Calculated properties

We ran ωB97M-V/SMD//B3LYP-D4 on aqueous-phase H2SO5 oxidation of the Si-H bond, with Si(OSiH3)3-H as a cluster model of the native oxide of silicon (3 further explicit waters, etchant at 1 mol/L, its parts already together, multistep oxidation) (remark: this method missed its lab check) and found that its gas-phase electronic energy component of the Gibbs free energy of activation at 25 °C is 29.5 kJ/mol, its implicit solvation term in ΔG‡ (25 °C) is 33.0 kJ/mol, its ΔZPE term of the free-energy barrier ΔG‡ at 25 °C is 3.5 kJ/mol, its ΔH‡_thermal (25 °C, excl. ZPE) is -3.8 kJ/mol and its entropic contribution (−TΔS‡) to the Gibbs free energy of activation at 25 °C is 64.6 kJ/mol.
When OH⁻-induced rupture of the Ge–Ge bond in the model germanium cluster GeH(OH)2-GeH3 in water with N(CH3)4⁺ present (3 further explicit waters, etchant at 1 mol/L, its parts already together, associative path) is calculated with ωB97M-V/SMD//B3LYP-D4 (remark: this method missed its lab check; ωB97M-V's barriers for Ge and SiGe are far above those from measured etch rates), the gas-phase electronic energy component of the Gibbs free energy of activation at 25 °C is -96.3 kJ/mol, the implicit solvation term in ΔG‡ (25 °C) is 107.4 kJ/mol, the ΔZPE term of the free-energy barrier ΔG‡ at 25 °C is -1.5 kJ/mol, the ΔH‡_thermal (25 °C, excl. ZPE) is -1.8 kJ/mol and the entropic contribution (−TΔS‡) to the Gibbs free energy of activation at 25 °C is 58.1 kJ/mol.
We ran ωB97M-V/SMD//B3LYP-D4 on the aqueous oxidation of the Si-Si bond of SiF3-SiH2PH2 (a cluster model of phosphorus-doped silicon) by H2O2 (3 further explicit waters, etchant at 1 mol/L, multistep oxidation) (remark: this method missed its lab check) and found that its gas-phase electronic energy component of the Gibbs free energy of activation at 25 °C is -15.3 kJ/mol, its implicit solvation term in ΔG‡ (25 °C) is 20.4 kJ/mol, its ΔZPE term of the free-energy barrier ΔG‡ at 25 °C is 0.2 kJ/mol, its ΔH‡_thermal (25 °C, excl. ZPE) is -1.9 kJ/mol and its entropic contribution (−TΔS‡) to the Gibbs free energy of activation at 25 °C is 57.0 kJ/mol.
When Si-Si bond cleavage in SiH2(SiH3)-SiH3 (a cluster model of silicon) by HF2⁻ in aqueous solution (4 further explicit waters, etchant at 1 mol/L, associative path) is calculated with ωB97M-V/SMD//B3LYP-D4 (remark: this method missed its lab check), the gas-phase electronic energy component of the Gibbs free energy of activation at 25 °C is 30.4 kJ/mol, the implicit solvation term in ΔG‡ (25 °C) is 30.5 kJ/mol, the ΔZPE term of the free-energy barrier ΔG‡ at 25 °C is -5.0 kJ/mol, the ΔH‡_thermal (25 °C, excl. ZPE) is 1.7 kJ/mol and the entropic contribution (−TΔS‡) to the Gibbs free energy of activation at 25 °C is 47.0 kJ/mol.